Crystal & Case & Method & Remark & Result \\
\hline
amorphous In-Ga-Zn oxide (In:Ga:Zn = 2:3:1) & O atom (bonded to 1 In, 1 Ga and 1 Zn; 2.77 Å from the defect) at an O vacancy holding one H (charge +1; as H on metal; the missing O was bonded to 1 In, 1 Ga and 1 Zn; nearest metals In at 1.7 Å, Zn at 2.1 Å, Ga at 2.4 Å, In at 3.2 Å and In at 3.4 Å) & DFT-r2SCAN & not checked against measurements; a learned potential made the glass; includes a lasting rearrangement of the glass; without the cell's charged background, about 0.2 eV higher per unit of positive charge; with the core hole its sign may differ & O 1s BE shift (initial state only) vs. mean O BE of the defect-free film -0.60 eV; initial-state O 1s core-level binding energy shift relative to the same atom in the defect-free structure -0.15 eV \\
amorphous In-Ga-Zn oxide (In:Ga:Zn = 3:1:2) & O atom (bonded to 3 In and 1 Zn; 3.83 Å from the defect) at an O vacancy holding one H (charge -1; as H on metal; the missing O was bonded to 1 In and 2 Zn; nearest metals Zn at 1.8 Å, Zn at 2.0 Å, In at 2.1 Å, In at 3.3 Å and Ga at 3.4 Å) & DFT-r2SCAN & such values missed their lab check; a learned potential made the glass; it may ionize in a larger cell; metals trap two of the electrons, and in HSE06 such forms are almost never as stable as charge +1 & C_Q (e²qQ/h) of ¹⁷O -2.61 MHz; asymmetry parameter of the nuclear quadrupole interaction 0.55 \\
hydroxylated (101) face of α-cristobalite SiO2 with 4.9 OH nm⁻² present as single silanols & band of the antisymmetric deformation of CH3 bonded to C (mixed with the scissor of CH2 bonded to C and N; 2 modes per cell) at the reacting site before the step O-Hf(NEtMe)(OH)2* + H2O → O-Hf(OH)3* + HNEtMe (earlier: Hf(NEtMe)4 binds at O-H and loses NEtMe as HNEtMe, then H2O replaces the grafted group's NEtMe with OH, releasing HNEtMe (twice)), supercell cross-section 1.6 nm² & r²SCAN+rVV10 & - & share of the assigned vibration in the band 65 % \\
NiCl2(10-14) with one added NiCl2 unit & reaction Ni(TMEDA)* + 2 Cl* → NiCl2(TMEDA)(g) (TMEDA = tetramethylethylenediamine) at the added Ni atom (originally bonded to 4 Cl), 1.44 nm² cell & ωB97M-V//r²SCAN+rVV10 & not checked against measurements & desorption energy of the etching product 1.99 eV \\